| formula | symmetry | case | method | remark | result |
|---|---|---|---|---|---|
| CsK₂At₃ (112̄0) surface | #164 | 10.4 Å film | PBEsol | - | γ_surf 0.16 J/m^2 |
| Ba-Pt-In compound Ba₂Pt₂In | #15 | (010) face, 9.3 Å film | r2SCAN | - | work function φ 2.64 eV |
| Sr-Cu-Ga-Al compound SrCuGa₂Al | #119 | (100) face, 10.5 Å film | WC | doubtful: it includes the strain energy of another functional's geometry | γ_surf 1.07 J/m^2 |
| iridium diboride (100) surface | #59 | 7.8 Å film | HSE06 | doubtful: it includes the strain energy of another functional's geometry | γ_surf 1.97 J/m^2 |
| CaPd4Ga6 | P-6m2 | - | HSE06 | - | elastic stiffness coefficient c33 134.0 GPa; elastic stiffness coefficient c44 37.21 GPa; Voigt-Reuss-Hill Poisson ratio ν_VRH 0.390 |
| delafossite copper aluminum oxide | #166 | chromium incorporated on the aluminum sublattice, 1 in 16 | r2SCAN | - | net spin magnetic moment per cell 3 μB; largest atomic spin magnetic moment 2.562 μB |
| barium iridium nickel silicide BaIrNiSi₂ | #119 | manganese incorporated on the iridium sublattice, 1 in 5 | r2SCAN | - | substitution energy E_sub 1.68 eV |
| TaW3Se6Te2 | P3m1 | As substituting for Se (site 6 of 6), 1 in 18 | rVV10 | - | DOS within ~0.4 eV of E_F 0.379 states/eV per atom |
| indium aluminum phosphide In₆AlP₇ | #8 | neutral vacancy on the indium sublattice (site 3 of 3), 28-atom cell | r²SCAN+rVV10 | - | calculated widest band gap in the vicinity of the Fermi level 0.976 eV; calculated energy gap between occupied and unoccupied states 0.000 eV |
| cadmium pyrotantalate | #12 | - | r2SCAN | - | density 6.764 g/cc; mean distance to the closest neighbouring atom 1.936 angstrom; unit cell dimension a 6.748 angstrom; lattice parameter b 9.414 angstrom; c 5.488 angstrom; cell angle beta (conventional cell) 100.2 deg |
| GST124 | #166 | iodine incorporated on the tellurium sublattice (next to 3 Ge and 3 Te), under +1.5% of biaxial strain in the (0001) plane (on the ordered crystal's own axes), 25% I | PBEsol | doubtful | DOS within ~0.4 eV of E_F 0.579 states/eV per atom |
| Ta2RuCoSi2 | R-3m | (11-20) surface, 3.9 Å film | BEEF-vdW | doubtful: it includes the strain energy of another functional's geometry | γ_surf 1.97 J/m^2 |
| Mg-Au-Ga compound Mg₅Au₆Ga | #71 | (001) face, 13.9 Å film | r2SCAN | - | work function φ 4.07 eV |
| ordered Sn₀.₁₈₇₅Ge₀.₄₃₇₅Si₀.₃₇₅ | #8 | gallium incorporated on the germanium sublattice (site 2 of 7), 1 in 14 | r2SCAN | doubtful | substitution energy E_sub 0.04 eV |
| Pt-Cu-Zn compound Pt₂CuZn | #166 | neutral vacancy on the zinc sublattice, 36-atom cell | WC | - | DOS within ~0.4 eV of E_F 0.467 states/eV per atom |
| CdSnZn2Te4 | I-4 | (100) surface, 9.8 Å film | HSE06 | - | calculated lowest direct band-gap energy E_dir 1.387 eV |
| Sr-Mg-Sn compound SrMg₂Sn₂ | #67 | germanium incorporated on the tin sublattice (4-fold site), 1 in 12 | optB88-vdW | doubtful: it includes the strain energy of another functional's geometry | substitution energy E_sub -0.04 eV |
| lanthanum yttrium silver oxide La₃YAg₄O₄ | #107 | - | r2SCAN | - | density 6.744 g/cc; mean distance to the closest neighbouring atom 2.503 angstrom; unit cell dimension a 5.641 angstrom; c 15.49 angstrom; mean La–neighbor distance (4 nearest neighbors) 2.361 angstrom; mean Y–neighbor distance (4 nearest neighbors) 2.227 angstrom |
| actinium cobalt chloride Ac₄CoCl₅ | #71 | (100) face, 4.0 Å film | PBEsol | - | γ_surf 0.54 J/m^2 |
| ordered GaTe₀.₅S₀.₅ | - | neutral vacancy on the sulfur sublattice in a sheet, 48-atom cell, from the pure elements | PET-MAD-S 1.6 (machine-learned potential) | - | defect formation enthalpy ΔH_f 3.54 eV |
| Ag-Cu compound Ag₂Cu | #123 | neutral nitrogen in an interstitial position, 24-atom cell | r2SCAN | - | displacement d_max of the most displaced host atom 0.500 angstrom |
| Mg₂TeO₅ | #15 | - | HSE06 | - | calculated widest band gap in the vicinity of the Fermi level 4.344 eV; calculated energy gap between occupied and unoccupied states 4.344 eV |
| Hf-Ru-Co compound Hf₅Ru₄Co | #123 | (110) face, 9.1 Å film | r2SCAN | - | work function φ 4.40 eV |
| InGa2As2Sb | I-4m2 | (100) surface, 4.2 Å film | SevenNet-l3i5 (machine-learned potential) | - | γ_surf 0.40 J/m^2 |